{"formula": "wz-Zn0.67Mg0.33O with Zr and compensating vacancies on 2.08% and 2.08% of the cation lattice sites, respectively", "case": "relaxed lattice parameters and positions (zero stress), one Zn30Mg16ZrO48 SQS, no configurational averaging", "xc": "DFT-r2SCAN", "remark": "the same calculation in r2SCAN+rVV10 missed its lab check", "ε_xx^∞ (x ⊥ c)": 3.61, "ε_∞,∥": 3.69}
{"formula": "gas-phase reaction V(NEtMe)4 → VH(NEtMe)3 + MeN=CHMe", "xc": "transition-state theory on ωB97M(2)//PBE0-D3(BJ)", "remark": "not checked against measurements", "log10 of the high-pressure-limit unimolecular rate constant k∞ in s⁻¹ at 200 °C": -8.7, "log10 of the high-pressure-limit unimolecular rate constant k∞ in s⁻¹ at 300 °C": -4.9, "log10 of the high-pressure-limit unimolecular rate constant k∞ in s⁻¹ at 400 °C": -2.2}
{"formula": "aqueous dissociation ([Cu(NH2OH)(H2O)5]^2+ = [Cu(NH2OH)(OH)(H2O)3]^+ + H2O + H^+)", "case": "ligand, in any protonation state: hydroxylamine", "xc": "LC-ωPBE-D3(BJ)/SMD//B3LYP-D4 with no outer waters and a literature proton hydration energy", "remark": "the same calculation in ωB97M-V/SMD missed its lab check; the method's mean absolute error on like measurements is 4.1 log units", "ionisation constant pKa at 25 °C": 3.6}
{"formula": "ZnGaInO4", "sg": "P2/m", "case": "N_O defect, cation-ordered model, O sublattice site surrounded by 2 Ga + 2 Zn at 1.99 Å on average, spin moment 1 μB at charge +2 and 2 μB at charge +1, higher-energy local minimum at charge +1", "xc": "DD-r2SCAN", "remark": "one charge is never the lowest (negative U); such barriers missed their lab check, and real ones can be far lower", "height of the crossing point above the initial-state minimum in the configuration coordinate diagram, hole capture at q = +1 [eV]": 1.44}
{"formula": "isolated system of one neutral aluminum atom and one neutral antimony atom", "case": "lowest state found, E(AB) − E(A) − E(B)", "xc": "scalar-relativistic r2SCAN", "remark": "not checked against measurements; the basis may hold a barely bound electron too tightly", "potential energy of interaction with the atoms 0.4 Å apart [eV]": 2350.8}
{"formula": "Ti3AlC(001)/monoclinic HfO2(001)/Ti3AlC(001)", "case": "Al atom (bonded to 8 Ti at 2.69 to 2.86 Å and 1 Hf at 3.00 Å; in the electrode's outer plane) in a stack", "xc": "r2SCAN ΔSCF", "remark": "atoms' shifts narrowly missed their lab check; one small model of the interface; the stack's own moments are left out", "Al 2p BE (vs. E_F, calibrated to one measured line) [eV]": 71.56}
{"formula": "polar Pca2₁ phase of ZrO2 with 12.5 cat.% Ga and compensating vacancies on 3.12% of O sites", "case": "(001) thin film under 0% biaxial strain, one quasirandom Zr28Ga4O62 supercell", "xc": "DFT-PBEsol", "remark": "not checked against measurements; the polar phase is strongly distorted", "orientationally averaged ε_∞": 5.31}
{"formula": "wurtzite Al0.67Sc0.33N with B on 16.7% of the cation sites", "case": "(0001) film at -3% biaxial strain, one quasi-random Al24Sc16B8N48 cell, uniform polarization reversal through the layered hexagonal structure", "xc": "DFT-PBEsol", "half the switched polarization along c [μC/cm²]": 117.8}
{"formula": "the reaction MoO* → Mo* + O* on Mo(110) precovered with 10.7 O per nm²", "case": "1.12 nm² cell", "xc": "harmonic transition-state theory on r2SCAN+rVV10//rev-vdW-DF2", "remark": "the same calculation in rev-vdW-DF2 missed its lab check on clean surfaces' barriers; the layer rearranges into a higher form than its reference, and a lower one may exist; an adsorbed state may be short-lived; the layer has a lower arrangement that the search missed; the saddle has no imaginary mode on a rigid slab; may be too fast, as any rise to the separated fragments isn't counted", "log10 of the rate constant of the forward reaction in s⁻¹ at 200 °C": 2.3, "log10 of the rate constant of the forward reaction in s⁻¹ at 300 °C": 4.2, "log10 of the rate constant of the forward reaction in s⁻¹ at 400 °C": 5.5}
{"formula": "gaseous Si(NMe2)(OH)", "case": "name: (dimethylamido)(hydroxo)silicon", "xc": "ωB97M-V without VV10//ωB97X-D3(BJ)", "remark": "not checked against measurements", "orientationally averaged static electronic polarizability [Å^3]": 10.5}
{"formula": "bare ruthenium(0001)", "case": "full inhibitor layer of pentanenitrile (bound by BuCN → C5H8N* + ½ H2), 1.57 nm² periodic slab, molecular surface concentration 2.5 nm⁻²", "xc": "rev-vdW-DF2//r2SCAN+rVV10", "remark": "r2SCAN+rVV10 missed its lab check on layers' densities and losses", "layer-averaged reaction energy per molecule [eV]": -1.24, "reaction energy of putting back the most weakly held molecule [eV]": -0.90}
{"formula": "CH3C(O)2CHC(CH3)O adsorbed on Rh(111)", "xc": "optB88-vdW//rev-vdW-DF2", "remark": "the same calculation in rev-vdW-DF2 missed its lab check", "E_form (ref. CH4(g), H2O(g), H2(g)) [eV]": 5.03}
{"formula": "Si3N4 capped with SiO2", "case": "Si dangling bond (backed by three N) (charge -1; 6.9 Å into the amorphous Si3N4 from the interface; nearest its centre are Si at 0.0 Å, N at 1.8 Å and N at 1.9 Å) in a stack", "xc": "PBEsol on HSE06 geometries", "remark": "atoms' shifts narrowly missed their lab check; one small model of the interface", "defect-induced initial-state Si 2p core-level shift for one atom 0.0 Å from the defect center [eV]": -1.24, "defect-induced initial-state N 1s core-level shift for one atom 1.8 Å from the defect center [eV]": -0.76, "change in N 1s binding energy on introducing the defect (initial-state model, single atom, lower in value of 2 kinds of site 1.9 Å from the defect centre) [eV]": -1.06, "defect-induced N 1s BE shift without final-state effects (one atom 1.9 Å from the defect center, higher signed value of the 2 site types there) [eV]": -0.81, "defect-induced initial-state Si 2p core-level shift for one atom 2.6 Å from the defect center [eV]": -0.67, "defect-induced initial-state N 1s core-level shift for one atom 2.7 Å from the defect center [eV]": -0.63}
{"formula": "alpha-Al2O3", "sg": "R-3c", "case": "C_O defect, charge -1, spin 1/2, about C2 symmetry, nucleus: Al with 5 O at 1.87 to 2.10 Å and 1 C at 1.96 Å, 1.96 Å from the atom with the most spin, mean of 2 alike", "xc": "DD-PBE0 on HSE06 geometries", "²⁷Al nuclear quadrupole coupling constant (NQCC) [MHz]": -11.9, "integrated spin magnetization in the atom's Voronoi volume [electrons]": 0.031}
{"formula": "amorphous TiO2 with 4.1 OH per nm²", "case": "reaction [C6H6N]* + Ru(tmm)(CO)3 → [C6H6N]Ru(tmm)(CO)2* + CO (Ru(tmm)(CO)3 = tricarbonyl(trimethylenemethane)ruthenium) at a full inhibitor layer of aniline (bound by aniline + OH* → C6H6N* + H2O; 2.7 per nm²), less one molecule per cell,, 1.46 nm² cell", "xc": "HSE06-D3(BJ)//r2SCAN+rVV10", "remark": "not checked against measurements; one patch of a glass that a learned potential made", "energy change of reaction from isolated reactants to adsorbed products [eV]": 0.23, "overall energy change of reaction from isolated reactants to isolated products [eV]": 0.37}
{"formula": "In5Bi3", "sg": "I4/mcm", "case": "r2SCAN structure", "xc": "r2SCAN + Boltzmann transport with a constant mean free path", "remark": "not checked against measurements; without dispersion, so weakly bound layers or chains may lie too far apart", "relative resistivity change in a transverse magnetic field (orbital effect, averaged over three axes, B times mean free path of 100 T nm) [%]": 11, "relative resistivity change in a transverse magnetic field (orbital effect, averaged over three axes, B times mean free path of 1000 T nm) [%]": 200, "three-axis-averaged longitudinal orbital magnetoresistance at Bλ = 100 T·nm [%]": 6.3, "three-axis-averaged longitudinal orbital magnetoresistance at Bλ = 1000 T·nm [%]": 63}
{"formula": "Ge", "case": "Mn_Ge defect, total spin moment of 4 μB in the -1 charge state and 5 μB in the -2 charge state", "xc": "HSE06 + one-dimensional multiphonon theory", "remark": "from an extrapolated curve; other routes probably dominate; such values missed their lab check badly, and real capture can be far faster", "hole capture cross-section σ_p at 300 K via direct multiphonon emission, defect charge q = -2 before capture [cm²]": 1.7e-21, "hole capture cross-section σ_p at 450 K via direct multiphonon emission, defect charge q = -2 before capture [cm²]": 2.7e-19, "nonradiative hole capture coefficient at 300 K, direct multiphonon emission, for a centre initially in charge state -2 [cm³/s]": 3.2e-14, "E_a(σ_p) near 300 K, q = -2 before capture [eV]": 0.35}
{"formula": "decomposition of adsorbed C2H5 to adsorbed CH3 and adsorbed CH2 on Si/Ti-terminated Ti5Si3(0001)", "xc": "r2SCAN+rVV10//rev-vdW-DF2", "remark": "not checked against measurements; run without spin, with rev-vdW-DF2's change with spin added; the program warned about an electronic state", "reaction energy with each species adsorbed separately [eV]": -0.64}
{"formula": "amorphous In-Ga oxide (In:Ga = 3:1)", "case": "O atom (neighbours In at 2.04 Å (which has 4 O), In at 2.06 Å (5 O), In at 2.09 Å (5 O); 2.54 Å from the defect) at an O vacancy (charge 0; the missing O was bonded to 2 In and 1 Ga; nearest metals Ga at 1.6 Å, In at 2.2 Å, In at 2.6 Å, Ga at 3.0 Å and In at 3.6 Å)", "xc": "r2SCAN with half a core hole", "remark": "such values missed their lab check; a learned potential made the glass", "O K-edge XAS onset shift vs. the same atom in the defect-free structure [eV]": -0.43, "defect-induced shift of the same atom's O K-edge absorption centroid [eV]": 0.10}
{"formula": "initially bare a-HfO2 with 7.5 HBr adsorbed per nm²", "case": "1.20 nm² slab cell", "xc": "r2SCAN+rVV10", "remark": "a rebuilt layer, which a real surface needn't reach; from a provisional projection; one patch of a glass that a learned potential made", "⟨ICOHP⟩ of intact O–Hf back bonds, before modification, surface O sites taking up 1 added H [eV]": -5.27, "final-state average ICOHP of the unbroken back bonds to Hf of surface O atoms having 1 added H neighbors [eV]": -3.69}
{"formula": "TaC", "sg": "Fm-3m", "case": "H_i defect, in equilibrium with H2 at 1 bar, compound phases excluded", "xc": "DFT-r2SCAN", "remark": "not checked against measurements", "log₁₀ c_eq (dissolved H atoms per host atom, T = 100 °C)": -33.5, "log₁₀ c_eq (dissolved H atoms per host atom, T = 400 °C)": -19.9, "log₁₀ c_eq (dissolved H atoms per host atom, T = 800 °C)": -13.7}
{"formula": "isolated system of one neutral sodium atom and one neutral krypton atom", "case": "lowest state found, E(AB) − E(A) − E(B)", "xc": "scalar-relativistic MP2", "remark": "not checked against measurements", "potential energy of interaction with the atoms 0.5 Å apart [eV]": 832.1, "potential energy of interaction with the atoms 0.6 Å apart [eV]": 489.9, "potential energy of interaction with the atoms 0.7 Å apart [eV]": 289.0, "potential energy of interaction with the atoms 0.8 Å apart [eV]": 175.9, "potential energy of interaction with the atoms 0.9 Å apart [eV]": 112.8, "potential energy of interaction with the atoms 1 Å apart [eV]": 76.21}
{"formula": "c-In2O3", "case": "vanadium on the In site, In site, CN = 6 (O), d_avg = 2.19 Å, M = 0 μB (q = +2), 1 μB (q = +1)", "xc": "HISS", "remark": "this method missed its lab check", "(+2/+1) double donor level above the valence band [eV]": 1.57, "(+2/+1) double donor level below the conduction band [eV]": 1.98}
{"formula": "Si2Cl6 adsorbed on the Si-terminated (10-11) surface of hexagonal MoSi2", "xc": "rev-vdW-DF2", "remark": "this method missed its lab check on binding energies", "harmonic ΔG_ads at 200 °C, 10 Pa [eV]": 0.75, "harmonic ΔG_ads at 300 °C, 10 Pa [eV]": 1.01, "harmonic ΔG_ads at 400 °C, 10 Pa [eV]": 1.26}
{"formula": "bimolecular oxidative-addition reaction between CoCl2(g) and NH3(g) producing CoH(NH2)Cl2(g)", "xc": "r2SCAN-D4//ωB97X-D3(BJ)", "remark": "the same calculation in ωB97M-V missed its lab check on transition metals' reaction enthalpies; a species has a lower, rearranged form; a species is a high-lying doublet, not what would really form", "ΔH_rxn at 298 K [kJ/mol]": 131.7}
{"formula": "TS2 (In–Sb hydrolysis by H2O, InSb model cluster InCl2(H2O)-SbH2, aqueous phase)", "case": "3 further explicit waters, in pure water, hydrolysis; at this point: In-Sb breaks", "xc": "B3LYP-D4/C-PCM", "In(central)–Sb(leaving) bond length [angstrom]": 3.494, "absolute value of the imaginary frequency [cm^-1]": 30}
{"formula": "amorphous SiO2 with 4.1 OH per nm²", "case": "band of the C-H stretch of CH2 bonded to C and N (the lower in wavenumber of 2 such; one mode per cell) at the reacting site after the step O-H* + O-Hf(NEtMe)3* → (O)2Hf(NEtMe)2* + HNEtMe (earlier: Hf(NEtMe)4 binds at O-H and loses NEtMe as HNEtMe), 1.5 nm² cell", "xc": "DFT-PBEsol", "remark": "not checked against measurements; one small patch, and a learned potential made the glass; the product may have lower forms; rough, from few k-points", "in-plane IR intensity per cell (x + y) [km/mol]": 30}
{"formula": "amorphous oxide with a metal composition of In:Ga:Zn = 1:3:2", "case": "O atom (bonded to 1 In, 1 Ga and 2 Zn; 2.84 Å from the defect) at interstitial H (charge -1; as a hydroxyl; nearest metals Ga at 2.4 Å, Zn at 2.6 Å, In at 3.0 Å, Ga at 3.1 Å and Zn at 3.3 Å)", "xc": "HSE06 on r2SCAN geometries", "remark": "such values missed their lab check; a learned potential made the glass; metals trap two of the electrons, and in HSE06 such forms are almost never as stable as charge +1; includes a lasting rearrangement of the glass", "oxygen-17 quadrupolar coupling C_Q [MHz]": 2.02}
{"formula": "SiH4 adsorbed on GaN(0001), with three F for every four top Ga atoms", "case": "coverage 0.95 per nm², intact", "xc": "HSE06-D3//r2SCAN+rVV10", "remark": "not checked against measurements; the slab has an unscreened polarization field; at best metastable, as a reacted form is lower in r2SCAN+rVV10; a bond of the surface opens", "E_slab+ads − E_slab − E_ads,free [eV]": -0.80}
{"formula": "monoclinic ZrO2", "sg": "P2_1/c", "case": "Bi_Zr defect, lowest-energy configuration for each charge state", "xc": "DD-r2SCAN", "remark": "not checked against measurements", "(+1/-1) transition level above the valence band [eV]": 2.44, "shift per unit pressure of the (+1/-1) defect level measured from the valence band edge, E_T − E_V [meV/GPa]": 33, "d(E_C − E_T)/dp, +1/-1 level [meV/GPa]": -31}
{"formula": "gas-phase dissociative electron attachment e⁻ + SnCl4(PMe3) → SnCl3(PMe3) + Cl⁻", "xc": "ωB97M-V//ωB97X-D3(BJ)", "remark": "not checked against measurements", "0 K thermochemical limit for the reaction [eV]": -0.20}
{"formula": "gas-phase dissociation BCl2(dmae)⁺ → BCl(dmae)⁺ + Cl", "case": "dmae: 2-dimethylaminoethoxo", "xc": "ωB97M-V//ωB97X-D3(BJ)", "remark": "not checked against measurements", "dissociation energy at 0 K [eV]": 0.19}